First-principles data

clean adatom-covered Ge(111)-(2×2) surface, reaction Ge2H6(g) → GeH3* + GeH3* (dissociative adsorption; GeH3 goes to the Ge adatom and GeH3 to the Ge rest atom) at an adatom and the nearest rest atom (bare Ge and bare Ge), 1.66 nm² cell
functional: transition-state theory on RPBE//r2SCAN+rVV10
remark: r2SCAN+rVV10 missed its lab check on barriers
log10 of the rate of crossing the barrier in s⁻¹ (from the gas at 1 Torr, per free site, 300 °C): -8.1
log10 of the rate of crossing the barrier in s⁻¹ (from the gas at 1 Torr, per free site, 400 °C): -6.5
log10 of the rate of crossing the barrier in s⁻¹ (from the gas at 1 Torr, per free site, 500 °C): -5.4

monoclinic Ga₂O₃, F–vacancy complex (F_O–V_Ga), charge 0, spin 1, on the Ga site with 4 O at a mean 1.84 Å and the O site with 3 Ga at a mean 1.91 Å, about C1 symmetry, nucleus: O with 3 Ga at 1.86 to 2.01 Å, 4.91 Å from the atom with the most spin
functional: HSE06
remark: the sign means little, as η is near 1
quadrupole coupling eQVzz/h of ¹⁷O: -5.67 MHz
field-gradient asymmetry η: 0.93

first transition state for In–N bond cleavage in In(OH)₂(H₂O)-NH₂ (InN cluster model) by HBr in water, 3 further explicit waters, etchant at 1 mol/L, its parts already together, a path on which the metal first binds the new group; at this point: In-Br forms
functional: ωB97M-V/SMD//B3LYP-D4
In-N Wiberg bond order (bond to the leaving group): 0.38
intrinsic atomic orbital charge on the central In: 1.54 e
intrinsic atomic orbital charge on the leaving N: -0.81 e
In-Br Wiberg bond order (forming bond): 0.22

non-crystalline HfO₂ with 6.7 surface OH groups per square nanometer, reaction MoCl5 → MoCl4* + Cl* at a full inhibitor layer of aniline (bound by aniline + OH* → C6H6N* + H2O; 4.2 per nm²), 1.19 nm² cell
functional: HSE06-D3(BJ)//r2SCAN+rVV10
remark: not checked against measurements; an unconfirmed saddle; one patch of a glass that a learned potential made
transition-state energy (relative to the separated reactants): 0.54 eV
shift of the transition-state energy by the inhibitor (inhibited less uninhibited surface, each at its best site): 3.43 eV

low quartz (SiO₂), C–O complex (C_Si–Oᵢ), charge +1, spin 1/2, about C1 symmetry, nucleus: Si with 4 O at 1.61 to 1.62 Å, 2.97 Å from the atom with the most spin
functional: DD-PBE0 on HSE06 geometries
remark: the isotropic part lacks core polarization
isotropic ²⁹Si hyperfine coupling a: 0.28 MHz
axial ²⁹Si hyperfine coupling b (A∥ = a + 2b): -0.50 MHz

the aqueous conversion of [Zn(NO3)2(H2O)4] (octahedral, singlet, ligand bound by 2 O) to [Zn(NO3)2(H2O)3] (octahedral, singlet, ligand bound by 3 O), balanced by liquid water; ligand, in any protonation state: nitrate
functional: PBE0-D3(BJ)/SMD//B3LYP-D4 with no outer waters
remark: not checked against measurements
standard Gibbs energy change at 25 °C: 0.5 kJ/mol

[Fe(OH)₂(H₂O)₃](aq), distorted trigonal bipyramidal, quintet
functional: B3LYP-D4/C-PCM with no outer waters
highest harmonic wavenumber: 3838 cm-1

wurtzite GaN doped with 25% Sc on the cation sites, (0001) film at -1% biaxial strain, one quasi-random Ga36Sc12N48 cell, uniform polarization reversal through the layered hexagonal structure
functional: r2SCAN+rVV10
remark: this method missed its lab check; real films switch at far lower fields
intrinsic coercive field from the path's steepest slope (forward): 34.7 MV/cm
intrinsic coercive field from the path's steepest slope (backward): 35.0 MV/cm

bare Ru(0001) slab, reaction [C4H7O2]* + Ru(EtCp)2 → EtCp* + [C4H7O2]Ru(EtCp)* (Ru(EtCp)2 = bis(ethylcyclopentadienyl)ruthenium) at a full inhibitor layer of butanoic acid (bound by nPrCOOH → C4H7O2* + ½ H2; 6.3 per nm²), less one molecule per cell,, 1.57 nm² cell
functional: rev-vdW-DF2//r2SCAN+rVV10
remark: not checked against measurements; from a constrained structure, not a true saddle
transition-state energy (relative to the separated reactants): 7.42 eV
activation barrier (from the adsorbed state): 7.86 eV

gaseous Ru(NH2)2⁺, doublet, cation of: diamidoruthenium
functional: PBE0-D3(BJ)//ωB97X-D3(BJ)
electronic energy of the quartet relative to the doublet: 0.13 eV

an isolated pair of neutral W and Ir atoms, lowest electronic state found, head-on collision, by centre-of-mass energy
functional: scalar-relativistic ωB97M-V
remark: not checked against measurements; lacks spin-orbit coupling, which matters here
distance of closest approach (at 1 eV): 1.737 Å
distance of closest approach (at 3 eV): 1.689 Å
distance of closest approach (at 10 eV): 1.581 Å
distance of closest approach (at 30 eV): 1.423 Å
distance of closest approach (at 100 eV): 1.205 Å

gas-phase reaction PtMe2(cod) + H2O → PtMe(OH)(cod) + CH4, cod: 1,5-cyclooctadiene
functional: PBE0-D3(BJ)
remark: not checked against measurements
reaction enthalpy at 298 K: -24.8 kJ/mol
reaction entropy at 298 K and 1 bar: -10 J/(mol K)

the gas-phase dissociative ionization e⁻ + CoCl(OH) → CoCl⁺ + OH + 2 e⁻
functional: B2GP-PLYP-D3(BJ)//ωB97X-D3(BJ)
remark: not checked against measurements
thermochemical threshold energy at 0 K: 12.79 eV

the gas-phase abstraction GeCl4 + H → GeCl3 + HCl
functional: ωB97X-D3(BJ)
Ge-Cl distance (reacting bond in the first reactant): 2.11 Å
Ge-Cl Mayer bond order (reacting bond in the first reactant): 1.12
Hirshfeld charge on the Ge in the first reactant: 0.42 e

a-InGaZnO₄ model prepared by cooling at 3 K/ps, O atom (bonded to 1 In and 3 Zn at 1.96 to 2.13 Å), defect-free, quenched sample 7
functional: r²SCAN
remark: such values missed their lab check; a learned potential made the glass
quadrupole coupling C_Q of ¹⁷O: -2.11 MHz
field-gradient asymmetry η: 0.23

Si-I, Zn on a lattice site (Zn_Si), charge 0, spin 1, about C3v symmetry, nucleus: Zn with 4 Si at 2.34 to 2.45 Å, part of the defect and with the most spin
functional: r2SCAN on HSE06 geometries
remark: the ground state is unsure; sensitive to the k-mesh
net spin on the atom (in its Voronoi cell): 0.207 electrons

oxygen vacancy in amorphous mixed In–Ga oxide, metal ratio In:Ga = 1:2, 180-atom sample no. 1, Fermi level at the conduction band minimum, against ½O2
functional: HISS
remark: a learned potential made the glass; not checked against measurements
formation energy at the most stable site (charge 0): 2.84 eV

CH₃F on Al-terminated θ-CuAl₂(001)
functional: detailed balance with unit sticking on optB88-vdW//rev-vdW-DF2
remark: the same calculation in rev-vdW-DF2 missed its lab check on binding energies
log10 of the desorption rate constant in s⁻¹ (200 °C): 11.9
log10 of the desorption rate constant in s⁻¹ (300 °C): 12.2
log10 of the desorption rate constant in s⁻¹ (400 °C): 12.4

coincidence interface of B20 CoSi(001) with Ru(0001), matched at 5:15 surface cells, rotated by 11.6°, Ru strained by 2.5% and -1.4%
functional: r²SCAN
remark: not checked against measurements; an idealized interface; the interface was relaxed in a higher electronic state; its electronic or magnetic state is unsure
work of cleaving inside the CoSi, leaving its interfacial layer attached: 3.40 J/m²

the reaction NH3* → NH2* + H* on Rh(111) precovered with 6.0 N per nm², 1.01 nm² cell
functional: RPBE//rev-vdW-DF2
remark: not checked against measurements; the layer rearranges into a lower form than its reference; the layer has a lower arrangement that the search missed
reaction energy (each species adsorbed separately): 0.84 eV

ALD surface step CoH* + H* → Co* + H₂* on the Al/Co-terminated CoAl(110) slab
functional: RPBE//rev-vdW-DF2
remark: this method puts whole depositions too far uphill; may include the slab's own magnetism; the program warned about an electronic state
reaction energy (each species adsorbed separately): 0.75 eV

4H-SiC, Fe interstitial defect (Feᵢ), 4H polytype, charge +1, spin 3/2, about C3v symmetry, nucleus: Si with 4 C at 1.86 to 1.88 Å, 3.93 Å from the atom with the most spin, mean of 3 alike
functional: HSE06
net spin on the atom (in its Voronoi cell): 0.014 electrons
net s spin on the atom (in its PAW sphere): 0.004 electrons
net p spin on the atom (in its PAW sphere): 0.008 electrons
net d spin on the atom (in its PAW sphere): 0.001 electrons

gaseous NbF5(AsH3)⁻, doublet, anion of: (arsine)pentafluoroniobium
functional: ωB97X-D3(BJ)
Hirshfeld charge on the Nb atom: 0.68 e
least positive Hirshfeld charge on one F atom: -0.40 e
most positive Hirshfeld charge on one F atom: -0.32 e
Hirshfeld charge on the arsine ligand: 0.11 e
Hirshfeld spin population on the Nb atom: 0.78
lowest Hirshfeld spin population on one F atom: 0.00

gaseous MoCl5(NHMe2)⁺, singlet, cation of: pentachloro(dimethylamine)molybdenum
functional: ωB97X-D3(BJ)
remark: a ground state's spin is unsure
largest Cl-Mo-N angle: 174 degrees

the gas-phase reaction Al(CH3)3 + HOSiH2OSiH2OH → Al(OSiH2OSiH2OH)(CH3)2 + CH4, second reactant: a molecular model of a pair of neighbouring silanols; surface modeled: silica
functional: PW6B95-D3(BJ)//ωB97X-D3(BJ)
remark: not checked against measurements; a proton relay through the neighboring OH wasn't searched, and can be far lower
activation enthalpy at 298 K (from separated reactants, singlet path): -32.9 kJ/mol

Ruddlesden-Popper phase Ba₃Ti₂O₇, (001) film at +2% biaxial strain, space group Fmm2, the ideal Ruddlesden-Popper cell's axes a ≤ b
functional: PBEsol on r2SCAN+rVV10 geometries
remark: this method missed its lab check
optical permittivity along a: 5.15
optical permittivity along b: 5.15
optical permittivity along c: 5.31

one Ag adatom on unsupported graphene with a hexagonal hexavacancy, one whole carbon ring taken out, where it lands
functional: r2SCAN+rVV10
Bader charge of Ag: 0.57 e
Hirshfeld moment of Ag: 0.04 μB
net spin moment: 1 μB
shortest Ag-C distance: 2.01 Å

product complex for the gas-phase ligand-exchange reaction ZrF₄ + Al(C₂H₅)₃ → Zr(C₂H₅)F₃ + Al(C₂H₅)₂F, singlet
functional: ωB97M-V//ωB97X-D3(BJ)
remark: not checked against measurements
enthalpy at 298 K relative to the separated reactants: -135.7 kJ/mol

isolated neutral Na–Cl diatomic system, lowest electronic state found, head-on collision, by centre-of-mass energy
functional: scalar-relativistic ωB97M-V
remark: not checked against measurements
distance of closest approach (at 1 eV): 1.642 Å
distance of closest approach (at 3 eV): 1.566 Å
distance of closest approach (at 10 eV): 1.392 Å
distance of closest approach (at 30 eV): 1.120 Å
distance of closest approach (at 100 eV): 0.811 Å
distance of closest approach (at 300 eV): 0.595 Å

alpha-Al₂O₃, C interstitial defect (Cᵢ), net spin 1 μB at charge +3 and 0 μB at charge +2
functional: HISS + one-dimensional multiphonon theory with HSE06 coupling
remark: the same atoms are lower as another defect; the repulsion is overstated; such values missed their lab check badly, and real capture can be far faster
direct multiphonon capture cross-section at 300 K (hole capture at charge +2): 4.1e-20 cm²

Ag [Fm3̄m, no. 225], (111) CTB, under 2% compressive biaxial strain in the plane
functional: LDA on r2SCAN geometries
remark: not checked against measurements
fault energy: 11.2 mJ/m²

adlayer of CH₃ on the Al-terminated (110) surface of Al₃Ti, 1.4 nm² cell
functional: rev-vdW-DF2
remark: at best metastable in rev-vdW-DF2
work function (7.1 per nm²): 4.74 eV
work function (8.6 per nm²): 4.63 eV
mean Bader charge per adsorbate (8.6 per nm²): -0.69 e
work function (10.0 per nm²): 4.58 eV
mean Bader charge per adsorbate (10.0 per nm²): -0.70 e